Q: What does r2SCAN give for Au4AgY5 (P4/mmm)?
A: The ε2^inter(0.5 eV) is 51, the ε2^inter(0.75 eV) is 49, the ε2^inter(1 eV) is 28, the ε2^inter(1.25 eV) is 11, the ε2^inter(1.5 eV) is 5.8 and the ε2^inter(2 eV) is 4.9.

Task: estimate the r2SCAN+SOC result for RhTlRb2F6 (Fm-3m).
Answer: energy separation between the VBM and the split-off band 0.24 eV, valence-band spin-splitting energy 0.00 meV, spin-splitting coefficient αVB 0.00 eV Å, spin-orbit-induced spin splitting in the conduction band 0.00 meV and conduction-band spin-splitting coefficient α 0.00 eV Å

Q: What does HSE06 give for LaLiPH (P4/nmm)?
A: The calculated energy band gap is 0.94 eV.

Q: What does r2SCAN+rVV10 give for PtAgCl6 (C2/c)?
A: The Ag spin moment magnitude (with SOC) is 0.35 μ_B.